Zn2Ni2O5 (Pc, monoclinic)
functional: r2SCAN+U
remark: the magnetic order is undecided
largest atomic moment: 1.67 μB
magnetisation: 0.25 T
size of the spin polarisation at Fermi level: 74 %
lead of parallel spins over the best other order: -10 meV per magnetic atom

AgIn2O2(OH)4 (P-1, triclinic)
functional: r2SCAN+rVV10
density: 5.81 g/cm³
energy above competing phases: 41 meV/atom
cohesive energy: 3.93 eV/atom